Computed values

Compound, System, Theory, Remark, Core-level Si 2p3/2 binding-energy shift (relative to Si bonded to 2 N and 2 C in gaseous SiMe2(NMe2)2) [eV]
(101) face of alpha-cristobalite SiO2 carrying 4.9 hydroxyls per square nanometre as single silanols, "Si atom (in a molecule with no bond to the surface; bonded to 2 N and 2 C) of intact adsorbed SiMe2(NMe2)2, θ = 0.61 nm⁻²", PBEsol ΔSCF on r²SCAN+rVV10 geometries, not checked against measurements, 0.50